| formula | symmetry | case | method | remark | result |
|---|---|---|---|---|---|
| TiO₂-II | Pbcn, no. 60 | Cu-on-Ti substitution, 25% Cu doping | LDA+U | - | net spin moment of the cell 1.066 μB; largest spin moment on one atom 0.786 μB |
| wolframite-type InVO₄ | - | Ti-on-In substitution, 1/4 substitution | DFT (LDA) | - | net spin moment of the cell 1 μB; largest spin moment on one atom 0.757 μB |
| BaSi₂ | P4₃32, no. 212 | Mn-on-Si substitution, 1/16 substitution | HISS | doubtful | net spin moment of the cell 5 μB |
| IrAlF₆ | R-3, no. 148 | neutral vacancy on the F sublattice, 32-atom simulation cell | DFT-r2SCAN | - | net spin moment of the cell 1 μB; largest spin moment on one atom 0.540 μB |
| MoOBr₄ | I4, no. 79 | F-on-O substitution, 1/5 substitution | r²SCAN+rVV10 | - | net spin moment of the cell 1 μB; largest spin moment on one atom 0.325 μB |
| ceria (CeO2) | Fm-3m | Ge substituting for O, 3.12% Ge | DFT-PBEsol | - | net spin moment of the cell 4 μB; largest spin moment on one atom 0.281 μB |
| BaW2O6 | C2/m | Mn substituting for W, 1 in 8 | r²SCAN+rVV10 | - | net spin moment of the cell 5 μB; largest spin moment on one atom 4.199 μB |
| HfTiSnS₆ | P3m1, no. 156 | neutral vacancy on the Hf sublattice, 36-atom simulation cell | rVV10 | doubtful: the moment doesn't fit the electron count, so bands are partly filled on this k-mesh | net spin moment of the cell 0.667 μB; largest spin moment on one atom 0.112 μB |
| Mg2PN3 | Cmc21 | Ir substituting for Mg, 1 in 12 | DFT-r2SCAN | - | net spin moment of the cell 1 μB; largest spin moment on one atom 0.510 μB |
| MgSc4ZnO8 | R3m | In substituting for Zn, 1 in 4 | DFT-PBEsol | - | net spin moment of the cell 0.926 μB; largest spin moment on one atom 0.144 μB |
| Mo₂V₂S₃Se₅ | Pm, no. 6 | Nb-on-Mo substitution (next to 4 S and 2 Se), 1/4 substitution | DFT-HSE06 | doubtful: the cells may be in different spin or electronic states, so their differences needn't come from the stated change | net spin moment of the cell 4.79 μB |
| Cd3ZnSn2O8 | Pm | neutral Sn vacancy (site 1 of 2), 28-atom cell | N12 | - | net spin moment of the cell 4 μB; largest spin moment on one atom 0.671 μB |
| AgBC₄N₄ | P-43m, no. 215 | Ti-on-Ag substitution, 1/4 substitution | rev-vdW-DF2 | - | net spin moment of the cell 0.999 μB; largest spin moment on one atom 0.672 μB |
| CuPS₃ | P4₂/mnm, no. 136 | Pt-on-Cu substitution, 25% Pt doping | DFT-HSE06 | - | net spin moment of the cell 1 μB; largest spin moment on one atom 0.409 μB |
| ZrTe | - | neutral Te vacancy in a sheet, 36-atom cell | DFT-PBEsol | doubtful | net spin moment of the cell 0.486 μB; largest spin moment on one atom 0.044 μB |
| Sc₂InAl₅N₈ | Pm, no. 6 | neutral vacancy on the Al sublattice (site 2 of 5), 32-atom simulation cell | DFT-PBEsol | - | net spin moment of the cell 3 μB; largest spin moment on one atom 0.544 μB |
| α-Ga4GeO8 | C2/m | P substituting for O (next to 1 Ga and 2 Ge), 1 in 24 | DFT-r2SCAN | - | net spin moment of the cell 1 μB; largest spin moment on one atom 0.442 μB |
| In6P5As | Pmm2 | neutral P vacancy (site 1 of 3), 24-atom cell | DD-RSH-CAM | doubtful | net spin moment of the cell 0.500 μB; largest spin moment on one atom 0.081 μB |
| Ti₃Si₅C₈ | P3m1, no. 156 | P-on-Si substitution (site 1 of 5), 20% P doping | rSCAN | doubtful | net spin moment of the cell 0.214 μB; largest spin moment on one atom 0.103 μB |
| CuF₃ | - | O-on-F substitution in a sheet, 1/24 substitution | DFT-r2SCAN | - | net spin moment of the cell 17 μB; largest spin moment on one atom 1.321 μB |
| NbCo₄Ni | F-43m, no. 216 | neutral Nb-on-Ni antisite, 24-atom simulation cell | HISS | doubtful | net spin moment of the cell 32.2 μB |
| NaAuI₄O₁₂ | P1, no. 1 | Mo-on-I substitution (site 2 of 4), 1/8 substitution | v2-sregTM | - | net spin moment of the cell 1.021 μB; largest spin moment on one atom 0.495 μB |
| Rb₂LiCrBr₆ | P-3m1, no. 164 | Ba-on-Rb substitution, 1/6 substitution | DFT-r2SCAN | - | net spin moment of the cell 10 μB; largest spin moment on one atom 3.235 μB |
| CaHBr₂ | P-1, no. 2 | Te-on-Br substitution (site 2 of 2), 1/16 substitution | DFT-PBEsol | doubtful: the cell isn't fully relaxed | net spin moment of the cell 1 μB; largest spin moment on one atom 0.587 μB |
| K₃CrO₈ | I-42m, no. 121 | Cs-on-K substitution (12-fold site), 1/6 substitution | LDA+U | - | net spin moment of the cell 2 μB; largest spin moment on one atom 1.246 μB |
| Sr4IrO6 | R-3c | H substituting for O, 1 in 24 | DFT-r2SCAN | - | net spin moment of the cell 3 μB; largest spin moment on one atom 0.511 μB |
| Rb3NaW2O8 | P-3m1 | V substituting for W, 1 in 6 | LC-ωPBE | - | net spin moment of the cell 1 μB |
| InGaBAs₃ | P1, no. 1 | Fe-on-Ga substitution (site 2 of 2), 1/4 substitution | DFT (LDA) | - | net spin moment of the cell 3.042 μB; largest spin moment on one atom 2.420 μB |
| In₄Ga₂AlAs₇ | Cm, no. 8 | neutral vacancy on the As sublattice (site 1 of 7), 42-atom simulation cell | DFT-PBEsol | doubtful: the moment doesn't fit the electron count, so bands are partly filled on this k-mesh | net spin moment of the cell 0.645 μB; largest spin moment on one atom 0.063 μB |
| RbK₂Cu₃As₂ | R-3m, no. 166 | Sn-on-As substitution, 1/8 substitution | r²SCAN+D3(BJ)-ATM | - | net spin moment of the cell 1 μB; largest spin moment on one atom 0.157 μB |
| Rb₂CaMgSb₂ | P-4m2, no. 115 | neutral vacancy on the Sb sublattice, 24-atom simulation cell | DFT-PBEsol | doubtful | net spin moment of the cell 0.333 μB; largest spin moment on one atom 0.035 μB |
| SrTcO₃ | C2/m, no. 12 | Bi-on-Tc substitution, 1/6 substitution | DFT (LDA) | doubtful | net spin moment of the cell 0.243 μB; largest spin moment on one atom 0.174 μB |